DFT results

Task: estimate the RPA on RPBE's orbitals, for r²SCAN's lowest face result for B2 LuAu.
Answer: γ_RPA 1.35 J/m^2

Q: What does r²SCAN+rVV10 give for a CuHg2Te3(112) slab in Imm2?
A: The specific surface energy is 0.39 J/m^2.

Task: estimate the r²SCAN result for NaSr2Ga7 in C222.
Answer: ρ 5.17 g/cm^3, energy relative to competing phases 56 meV/atom, cohesive energy 2.86 eV/atom and density of states at the Fermi level 0.35 per eV per atom

Task: estimate the r²SCANh result for BiCuTe2 in P3m1.
Answer: magnetic moment 0.00 Bohr magnetons per atom

Q: What does r²SCANh give for Cd7Ga8SnP8S8 in P1?
A: The bandgap calculated with spin–orbit coupling (SOC) is 1.47 eV, the ρ is 4.52 g/cm^3 and the energy relative to competing phases is 87 meV/atom.

Task: estimate the r²SCAN result for the (131) surface of CaCu4Ag in Cmmm.
Answer: workfunction 3.79 eV

Task: estimate the r²SCAN result for a TaNiP2(102) slab in Pnma (no spin).
Answer: specific surface energy 1.70 J/m^2

Task: estimate the DFT-LDA result for Ti2MoPb in P4/mmm.
Answer: shear modulus G 58 GPa and Young's modulus of elasticity 153 GPa

Q: What does HSE give for dithallium oxide in R-3m?
A: The theoretical minimum direct band gap is 1.20 eV and the bandgap calculated with spin–orbit coupling (SOC) is 0.96 eV.

Task: estimate the r²SCAN result for a dilute solid solution of zinc in Pt2Si3 in P63/mmc.
Answer: solution energy of Zn -0.59 eV, Zn solution enthalpy at saturation -0.18 eV, change in crystal volume on incorporating a single zinc impurity 1.0 Å3 and binding energy E_b of the Zn–vacancy pair -0.30 eV

Task: estimate the r²SCAN result for a Zr3Ti2Ga3(0001) slab in P63/mcm.
Answer: workfunction 3.53 eV

Task: estimate the r²SCAN result for the (01-1) surface of Ta3Ni7 in P-1 (remark: on (01−1), next to Ni and Ta).
Answer: adsorption energy ΔE_ads of CH4 dissociated into neighboring fragments, calculated with r2SCAN -0.63 eV

Q: What does r²SCAN give for Na6UMo4O18 in P-1?
A: The extraction voltage of the most weakly bound Na atom is 5.18 V, the effective volume of the most weakly bound Na atom is 24.7 Å3, the binding energy of the most easily removed Na atom is 5.18 eV and the ΔM_tot of the cell on removal of one Na atom is 1 μ_B.

Q: What does r²SCAN give for the (10-12) surface of NaLa12Ag3Ge4S28 in P3 (remark: perhaps lowered by a distortion)?
A: The specific surface energy is 0.70 J/m^2.

Q: What does r²SCAN give for a Zr4TaN4(310) slab in I4/m?
A: The specific surface energy is 1.72 J/m^2.

Task: estimate the r²SCAN result for a neutral vacancy on the Sc sublattice (V_Sc) in YScSe3 in Cmcm.
Answer: change in total supercell magnetisation on introducing a vacancy 0.00 μ_B

Q: What does an optimally tuned hybrid (PBE-based, with a spin-orbit correction) give for tetragonal scheelite bismuth vanadium tetraoxide?
A: The theoretical difference between the minimum direct gap and the fundamental gap with the optimally tuned hybrid functional is 0.08 eV.

Q: What does r²SCAN give for Ag4AuZn4 in I4/mmm?
A: The ρ is 10.42 g/cm^3, the energy relative to competing phases is 25 meV/atom, the cohesive energy is 2.38 eV/atom and the density of states at the Fermi level is 0.24 per eV per atom.

Task: estimate the r²SCAN+rVV10 result for layered LiCrO2 in R-3m.
Answer: bulk modulus 142 GPa
Experiment gives it a bulk modulus of 161 GPa.

Task: estimate the r²SCAN result for Li3Zn3Ge6O16 in P21.
Answer: cell volume per atom 10.1 Å^3/atom

Q: What does r²SCAN+rVV10 give for Y3SCl3 in R-3 (remark: the magnetic order is undecided)?
A: The magnetic moment is 0.00 Bohr magnetons per atom.

Q: What does r²SCAN+rVV10 give for Sn4SeS3 in Pm?
A: The magnetic moment is 0.00 Bohr magnetons per atom.

Task: estimate the the study of a defect (r²SCAN, against HSE06's band edges) result for a Mg interstitial (Mg_i) in orthorhombic zinc germanium dinitride.
Answer: defect formation energy (DFE) with E_F at the center of the band gap, under defect-favoring growth conditions 3.24 eV and interstitial E_f at E_F = E_g/2 (elemental chemical potential) 1.65 eV

Task: estimate the r²SCAN result for CrB-type strontium monogermanide.
Answer: shear modulus G 31 GPa and Young's modulus of elasticity 74 GPa